Calculated properties

With ωB97M-V//r²SCAN+rVV10, we obtain for the reaction Al* + F* + SiBr4(g) → AlBr* + SiFBr3(g) at a top Al atom (originally bonded to 6 F) on α-AlF3(01-12) at its sixfold site (1.92 nm² cell) (remark: not checked against measurements) an energy change on ligand uptake of -0.21 eV. Calculations on the reaction Zr(tfac)3* + F* + Htfac(g) → Zr(tfac)4* + HF(g) (tfac = trifluoroacetylacetonate) at a top Zr atom (originally bonded to 6 F; already out on the surface, 6.4 Å from its lattice site) on fluorinated m-ZrO2(-111) with 18.0 F/nm² (rebuilt surface geometry, in-plane cell area 1.33 nm²) with ωB97M-V//r²SCAN+rVV10 (remark: not checked against measurements; a state may be metastable; crowded by its periodic images; includes a rearrangement of the surface; the surface has many rebuilt forms, and lower ones may exist; the surface is metastable, as it has a lower form) yield an energy change on ligand uptake of 0.15 eV. Calculations on the reaction Sn* + F* + H(Me2amd)(g) → Sn(Me2amd)* + HF(g) (Me2amd = N,N'-dimethylacetamidinate) at a top Sn atom (originally bonded to 5 O and 1 F) on fluorinated rutile SnO2(110), with 9.3 F per nm² (1.29 nm² cell) with HSE06-D3(BJ)//r²SCAN+rVV10 (remark: not checked against measurements; sensitive to the slab's thickness) yield an energy change on ligand uptake of -0.28 eV. Calculations on the reaction Ga* + F* + CH3SH(g) → Ga(SCH3)* + HF(g) at a top Ga atom (originally bonded to 5 F) on fivefold-coordinated site on GaF3(01-12) (2.01 nm² supercell) with ωB97M-V//r²SCAN+rVV10 (remark: not checked against measurements) yield an energy change on ligand uptake of -0.25 eV. Calculations on the reaction Si* + F* + HBr(g) → SiBr* + HF(g) at a top Si atom (originally bonded to 3 N and 1 F) on β-Si3N4(0001) with 6.0 F and 6.0 NH per nm² (1.50 nm² cell) with r²SCAN+rVV10 (remark: not checked against measurements) yield an energy change on ligand uptake of 0.73 eV. With r²SCAN+rVV10, we obtain for the reaction Hf(CO)* + CO(g) → Hf(CO)2* at a top Hf atom (originally bonded to 6 F) on non-crystalline HfOF2 (1.39 nm² supercell) (remark: not checked against measurements; a state may be metastable; one site of one small amorphous model) an energy change on ligand uptake of -0.33 eV. With rev-vdW-DF2//r²SCAN+rVV10, we obtain for the reaction Si(CF3COO)2* + CF3COOH(g) → Si(CF3COO)3* + H* (on O) at a top Si atom (originally bonded to 4 O) on amorphous SiO2 containing 1.4 free OH per nm² (1.45 nm² supercell) (remark: not checked against measurements; a state may be metastable; another Si also takes a fifth neighbour, which the equation doesn't show; one patch of a glass that a learned potential made; the site is in a strained three-membered ring; the surface is metastable, as it has a lower form) an energy change on ligand uptake of -0.29 eV. Calculations on the reaction Li* + PEt3(g) → Li(PEt3)* at a top Li atom (originally bonded to 5 F) on LiF (100) surface (1.18 nm² supercell) with rev-vdW-DF2//r²SCAN+rVV10 (remark: not checked against measurements) yield an energy change on ligand uptake of -0.46 eV. With RPBE//r²SCAN+rVV10, we obtain for the reaction Pd* + en(g) → Pd(en)* (en = ethylenediamine) at a top Pd atom (originally bonded to 4 Cl) on (110) facet of α-PdCl2 (1.55 nm² supercell) (remark: not checked against measurements) an energy change on ligand uptake of -0.75 eV. With RPBE//r²SCAN+rVV10, we obtain for the reaction Pb(OCH3)* + F* + CH3OH(g) → Pb(OCH3)2* + HF(g) at a top Pb atom (originally bonded to 7 F) on β-PbF2(111) (1.35 nm² cell) (remark: not checked against measurements; may include a rearrangement of the surface) an energy change on ligand uptake of 0.81 eV. With rev-vdW-DF2//r²SCAN+rVV10, we obtain for the reaction SnI* + F* + SiI4(g) → SnI2* + SiFI3(g) at a top Sn atom (originally bonded to 6 F) on SnF4 (001) surface (1.65 nm² supercell) (remark: not checked against measurements; a state may be metastable) an energy change on ligand uptake of -0.01 eV. With RPBE//r²SCAN+rVV10, we obtain for the reaction Cu* + Hacnac(g) → Cu(acnac)* + H* (on O) (acnac = 4-iminopent-2-en-2-olate) at a top Cu atom (originally bonded to 3 O) on CuO (111) surface, no adsorbates (1.39 nm² supercell) (remark: not checked against measurements; its electronic state is in doubt; r2SCAN+rVV10 distorts this crystal's cell) an energy change on ligand uptake of 0.05 eV. With HSE06-D3(BJ)//r²SCAN+rVV10, we obtain for the reaction Ba* + F* + SiH4(g) → BaH* + SiH3F(g) at a top Ba atom (originally bonded to 7 F) on BaF2 (111) surface (1.48 nm² supercell) (remark: not checked against measurements) an energy change on ligand uptake of 1.29 eV. Calculations on the reaction Zr(NMe2)2* + F* + HNMe2(g) → Zr(NMe2)3* + HF(g) at a top Zr atom (originally bonded to 6 F) on non-crystalline ZrF4 (1.39 nm² supercell) with rev-vdW-DF2//r²SCAN+rVV10 (remark: not checked against measurements; a state may be metastable; one site of one small amorphous model) yield an energy change on ligand uptake of 1.14 eV. Calculations on the reaction Co(NMe2)* + Cl* + HNMe2(g) → Co(NMe2)2* + HCl(g) at the added Co atom (originally bonded to 4 Cl) on CoCl2(10-14) + 1 CoCl2 unit (1.49 nm² supercell) with rev-vdW-DF2//r²SCAN+rVV10 (remark: not checked against measurements; its electronic state is in doubt) yield an energy change on ligand uptake of 0.20 eV. With rev-vdW-DF2//r²SCAN+rVV10, we obtain for the reaction CoCl2(NH3)* + NH3(g) → CoCl2(NH3)2* at a top Co atom (originally bonded to 5 O) on CoO (100) surface, no adsorbates (1.42 nm² supercell) (remark: not checked against measurements; its electronic state is in doubt) an energy change on ligand uptake of -0.59 eV. Calculations on the reaction Cd(CO)* + CO(g) → Cd(CO)2* at a top Cd atom (originally bonded to 7 F) on CdF2 (111) surface (1.50 nm² supercell) with rev-vdW-DF2//r²SCAN+rVV10 (remark: not checked against measurements; a state may be metastable) yield an energy change on ligand uptake of 1.71 eV. Calculations on the reaction ZrH2* + F* + SiH4(g) → ZrH3* + SiH3F(g) at a top Zr atom (originally bonded to 6 F) on β-ZrF4 (-111) facet (1.80 nm² supercell) with ωB97M-V//r²SCAN+rVV10 (remark: not checked against measurements) yield an energy change on ligand uptake of 0.80 eV. With rev-vdW-DF2//r²SCAN+rVV10, we obtain for the reaction In(OiPr)* + iPrOH(g) → In(OiPr)2* + H* (on O) at a top In atom (originally bonded to 5 O) on clean bixbyite In2O3(111) (1.78 nm² supercell) (remark: not checked against measurements; a state may be metastable) an energy change on ligand uptake of -0.79 eV. Calculations on the reaction GaBr2* + F* + HBr(g) → GaBr3* + HF(g) at a top Ga atom (originally bonded to 3 N and 3 F) on GaN(0001) with 0.75 ML F (relative to top-layer Ga) (1.40 nm² supercell) with HSE06-D3(BJ)//r²SCAN+rVV10 (remark: not checked against measurements; a state may be metastable; the polar slab has an unscreened field) yield an energy change on ligand uptake of -0.76 eV. With rev-vdW-DF2//r²SCAN+rVV10, we obtain for the reaction Ni(NMe2)* + F* + HNMe2(g) → Ni(NMe2)2* + HF(g) at a top Ni atom (originally bonded to 5 F) on NiF2 (110) surface (1.20 nm² supercell) (remark: not checked against measurements; its electronic state is in doubt) an energy change on ligand uptake of 0.94 eV. With RPBE//r²SCAN+rVV10, we obtain for the reaction Al(CF3COO)* + F* + CF3COOH(g) → Al(CF3COO)2* + HF(g) at a top Al atom (originally bonded to 3 O and 3 F) on fluorinated α-Al2O3(0001) with 15.3 F/nm² (1.37 nm² supercell) (remark: not checked against measurements; a state may be metastable) an energy change on ligand uptake of 1.79 eV. Calculations on the reaction Ti(CF3COO)3* + CF3COOH(g) → Ti(CF3COO)4* + H* (on O) at a top Ti atom (originally bonded to 5 O) on clean (101) surface of anatase TiO2 (1.55 nm² supercell) with rev-vdW-DF2//r²SCAN+rVV10 (remark: not checked against measurements; a state may be metastable; the last uptake includes an O atom's return to its site) yield an energy change on ligand uptake of -1.41 eV. With HSE06-D3(BJ)//r²SCAN+rVV10, we obtain for the reaction Sc(C2H5)2* + F* + Zn(C2H5)2(g) → Sc(C2H5)3* + ZnF(C2H5)(g) at a top Sc atom (originally bonded to 5 F) on fivefold-coordinated site on ScF3(100) (1.62 nm² supercell) (remark: not checked against measurements; includes a rearrangement of the surface) an energy change on ligand uptake of 1.97 eV. With rev-vdW-DF2//r²SCAN+rVV10, we obtain for the reaction Sc* + Hacac(g) → Sc(acac)* + H* (on O) at a top Sc atom (originally bonded to 5 O) on clean bixbyite Sc2O3(111) (1.67 nm² supercell) (remark: not checked against measurements; a state may be metastable) an energy change on ligand uptake of -2.20 eV. Calculations on the reaction Zn* + PMe3(g) → Zn(PMe3)* at the added Zn atom (originally bonded to 5 F) on ZnF2(110) + 1 ZnF2 unit (1.65 nm² supercell) with r²SCAN+rVV10 (remark: not checked against measurements; a state may be metastable) yield an energy change on ligand uptake of -2.00 eV.